* hexagonal GaN, N-site vacancy next to a Mn-for-Ga substitution, charge +2, spin 3/2, about Cs symmetry, nucleus: Ga with 3 N at 1.89 Å, 3.45 Å from the atom with the most spin: DD-PBE0 on HSE06 geometries (remark: may be spin-contaminated; the isotropic part lacks core polarization) Fermi contact term for ⁶⁹Ga -2.54 MHz, b(⁶⁹Ga) (axial hf term, A∥ = a + 2b) -7.18 MHz